Calculated properties

formula  symmetry  system  theory  remark  result
wurtzite-structure AlN with 8.33% of its cation sites occupied by Lu  -  (0001) film at -3% biaxial strain, one quasi-random Al44Lu4N48 cell, single domain  DFT-r2SCAN  not checked against measurements  piezoelectric modulus e33 1.04 C m⁻²; piezoelectric modulus e31 -0.74 C m⁻²; piezoelectric modulus e15 -0.52 C m⁻²; e31,eff of a substrate-clamped thin film -1.05 C m⁻²
wurtzite InN  P6₃mc, No. 186  Asᵢ defect  r2SCAN with HSE06 band edges + a hydrogenic model with r2SCAN's band mass  an unsure finite-size correction; a lower state may be missing; this method missed its lab check  (+3/+2) thermodynamic transition level above the valence band edge 0.63 eV; (+3/+2) thermodynamic transition level below the conduction band edge 0.05 eV; (+2/+1) thermodynamic transition level above the valence band edge 0.66 eV; (+2/+1) thermodynamic transition level below the conduction band edge 0.02 eV; (+1/0) thermodynamic transition level above the valence band edge 0.67 eV; (+1/0) thermodynamic transition level below the conduction band edge 0.01 eV
tetragonal (P42/nmc) Hf0.5Zr0.5O2 with Mg on 9.38% of the cation sites and compensating vacancies on 4.69% of the O sites  -  stress-free, one quasi-random Zr15Hf14Mg3O61 cell  r2SCAN+rVV10  -  mass density 7.796 g/cc; effective polar optical phonon frequency 244 cm⁻¹
CH₃Br adsorbate on the silicon-terminated (111) face of TiSi₂ in the C54 structure  -  -  r2SCAN+rVV10//rev-vdW-DF2  the same calculation in rev-vdW-DF2 missed its lab check on binding energies  free energy of adsorption with harmonic vibrational contributions at 200 °C and 10 Pa 0.68 eV; free energy of adsorption with harmonic vibrational contributions at 300 °C and 10 Pa 0.90 eV; free energy of adsorption with harmonic vibrational contributions at 400 °C and 10 Pa 1.11 eV
water-solvated [Ti(C₄H₃O₅)(OH)(H₂O)₂] complex  -  octahedral, singlet, ligand bound by 1 alcohol O and 2 carboxyl O; ligand, in any protonation state: L-malate  B3LYP-D4/C-PCM with 12 explicit outer waters  -  mean bond length from Ti to the ligand's alcohol O 1.835 Å; average Ti–O(carboxyl) bond length 2.057 Å; average Ti–OH bond length 1.773 Å; ⟨r(Ti–OH2)⟩ 2.095 Å; no. of H-bonds donated to outer H₂O 4; number of H-bonds accepted from outer-shell waters 5
diffusion of the Al vacancy along the Σ5 (310)[001] symmetric tilt grain boundary in L12 Al3Sc  -  -  DFT-r2SCAN  not checked against measurements  migration energy along [001] 0.89 eV; migration energy along [1-30] 1.61 eV; lowest-direction migration energy relative to bulk -0.16 eV; migration barrier in the easiest direction minus the bulk's, plus the segregation energy -1.27 eV
Ge  Fd-3m, No. 227  antimony on a germanium site at a coherent twin boundary (CTB) on (111), charge 0, with its carrier, as in a heavily doped crystal  r2SCAN (VASP)  -  QTAIM charge of Sb in the site adjacent to the fault plane 0.0 e; minimum Sb–Ge separation for the site nearest the fault plane 2.637 Å; off-site shift Δr(Sb) at the site closest to the fault 0.00 Å; Q_Bader(Sb), far from the fault 0.0 e; distance from Sb to its nearest Ge neighbor in the bulk-like region far from the fault 2.636 Å; Sb off-site displacement (far from the fault plane) 0.00 Å
elementary step *CHOH → *HCO + *H on the Ni/Si-terminated (010) facet of NiSi in the cell setting with b < a < c  -  -  harmonic transition-state theory on rev-vdW-DF2  this method missed its lab check on barriers  log10 of the rate constant of the forward reaction in s⁻¹ at 200 °C 9.1; log10 of the rate constant of the forward reaction in s⁻¹ at 300 °C 9.8; log10 of the rate constant of the forward reaction in s⁻¹ at 400 °C 10.3; lg(k_rev/s⁻¹) at 300 °C, site-normalised, unit coverages 2.2
amorphous In-Ga-Zn-O (In:Ga:Zn = 4:2:3)  -  O atom (bonded to 2 Ga and 1 Zn; 3.10 Å from the defect) at interstitial H (charge -1; as H on metal; nearest metals Zn at 1.7 Å, In at 2.0 Å, Zn at 2.4 Å, Ga at 3.2 Å and In at 3.2 Å)  DFT-r2SCAN  not checked against measurements; a learned potential made the glass; usually not the lowest form at this charge; without the cell's charged background, about 0.2 eV higher per unit of positive charge; with the core hole its sign may differ  O 1s BE shift (initial state only) vs. mean O BE of the defect-free film -0.04 eV; initial-state ΔBE(O 1s) vs. the same atom without the defect -0.22 eV
reaction CHCHO* + O* → CCHO* + OH* on the Mo(321) surface  -  -  rev-vdW-DF2  not checked against measurements  Δ_rE for separately adsorbed species 0.10 eV
F⁻-induced Si–O bond scission in the SiO₂ model cluster SiF₃-OSiH₃ in water  -  3 further explicit waters, etchant at 1 mol/L, associative path  PBE0-D3(BJ)/SMD//B3LYP-D4  this method missed its lab check  free energy of the pre-reaction complex with respect to the isolated reactants at 25 °C 50.8 kJ mol⁻¹; G(first intermediate, adduct) − G(separated reactants) at 25 °C -24.2 kJ mol⁻¹; ΔG(separated reactants → transition state 2) for forming the Si–O bond at 25 °C -3.4 kJ mol⁻¹; ΔG(IM2) relative to isolated reactants (adduct, T = 25 °C) -18.3 kJ mol⁻¹; Gibbs free energy of TS3 (3 H transfers) relative to the separated reactants at 25 °C 12.8 kJ mol⁻¹; Gibbs free energy of the third intermediate (adduct) relative to the separated reactants at 25 °C 2.6 kJ mol⁻¹
gaseous CI3⁻  -  singlet, anion of: triiodomethyl radical  ωB97X-D3(BJ)  -  centre-to-ligand C–I distance 2.206 Å; I-C-I bond angle 104 °